Computed values

Within r2SCAN on HSE06 geometries, Y incorporated on the Hf sublattice complexed with a H interstitial in hafnium oxide HfO$_{2}$ (#29) (charge -1, spin 1/2, about C1 symmetry, nucleus: O with 1 H at 1.53 Å, 2 Hf at 2.07 to 2.14 Å and 1 Y at 2.19 Å, 1.53 Å from the atom with the most spin) (remark: this charge is never the stable one; the electron may be partly the host's own; in a test radical the isotropic part was over 25% off the all-electron value) is found to have an isotropic ¹⁷O hyperfine constant A$_{iso}$ of -138 MHz and an anisotropic part b of the ¹⁷O hyperfine interaction (A∥ = a$_{iso}$ + 2b) of -43.6 MHz.
Within PBE0-D3(BJ)/SMD//B3LYP-D4, the aqueous cleavage of the Ge-Si bond of Ge(OH)2-Si on an edge of a ten-atom cage cut from silicon and capped with H, as on a (100) face, with Si elsewhere (a cluster model of SiGe) by HF2⁻ (with 3 extra explicit water molecules and 1 M etchant, via an associative route) (remark: this method missed its lab check; ωB97M-V's barriers for Ge and SiGe are far above those from measured etch rates) is found to have a Gibbs free energy of activation ΔG‡ at 25 °C for the greatest climb from the reactants or any previously reached minimum of 116.2 kJ/mol and a base-10 logarithm of the per-bond Eyring rate in s⁻¹ at 25 °C and an etchant concentration of 1 mol L⁻¹ of -7.6.
an O vacancy in amorphous In2O3 (in cells of 150 atoms) (site average, E$_{F}$ at the conduction-band edge, referenced to ½O$_{2}$) was studied in HISS (remark: a learned potential made the glass; not checked against measurements), where its E$_{f}$ (q = +2) equals 2.36 eV.
An In atom (bonded to 6 O; to 5 O without the defect; 2.91 Å from the defect) at an O vacancy (charge +2; the missing O was bonded to 2 In and 1 Zn; nearest metals In at 2.3 Å, Zn at 2.6 Å, Zn at 2.8 Å, In at 2.9 Å and Zn at 3.2 Å) in non-crystalline In–Ga–Zn oxide with [In]:[Ga]:[Zn] = 2:1:2 was studied in LAK on r2SCAN geometries (remark: such values missed their lab check, which had only other elements; a learned potential made the glass), where its QCC C_Q for In-115 equals 334 MHz.
As incorporated on the S sublattice in ordered GeSe$_{0.25}$S$_{0.75}$ (#2) (ordered alloy, 2i site 3-fold coordinated by Ge, average bond length 2.44 Å, elemental reservoirs) was studied in HSE06 hybrid DFT (remark: not checked against measurements), where its defect formation energy with E$_{F}$ halfway between the VBM and CBM equals 0.98 eV, its q minimizing the formation energy E$_{f}$(q) at E$_{F}$ = E$_{g}$/2 above the VBM equals -1 e, its energy of formation for net charge +1 with the electron chemical potential at the VBM equals 1.46 eV, its energy of formation for net charge 0 with the electron chemical potential at the VBM equals 1.57 eV and its energy of formation for net charge -1 with the electron chemical potential at the VBM equals 1.80 eV.
Within harmonic transition-state theory on RPBE//rev-vdW-DF2, the surface reaction SiH$_{3}$CH$_{3}$_ad → SiH$_{2}$CH$_{3}$_ad + H_ad on Si-terminated WSi$_{2}$(112) (tetragonal phase) in the presence of 18.5 coadsorbed W per nm² (lateral cell area: 1.24 nm²) (remark: the barrier may be far too high, as the path may not begin at the reactant's lowest pose; the layer is metastable; the barrier may be far too high, as the top wasn't joined to the reactant; no saddle, as the path falls straight to the products) is found to have a log10 of the reactive sticking coefficient at 300 °C of 0.0.
Within r2SCAN+rVV10, a C atom (in CH3In; bonded to 3 H and In) of reacted InMe3 (split into CH3In (on C and Si), CH3 (on Si) and CH3 (on C)) on clean hexagonal 4H-SiC(11-20) (surface coverage 0.93 nm⁻²) (remark: other products may be lower) is found to have a length of the C–H bond of 1.09 angstrom, a length of the C–In bond of 2.15 angstrom and a z coordinate relative to the highest non-hydrogen atom of the slab without adsorbate of 3.4 angstrom.
Na on Zn's site next to Na on Zn's site in wurtzite ZnO (P63mc) (charge -1, spin 1/2, about Cs symmetry, nucleus: Na with 4 O at 2.14 to 2.27 Å, part of the defect, 2.27 Å from the atom with the most spin) was studied in DD-PBE0 on HSE06 geometries, where its ²³Na quadrupolar coupling constant C$_{Q}$ equals 5.35 MHz and its Voronoi spin population of the atom equals 0.006 electrons.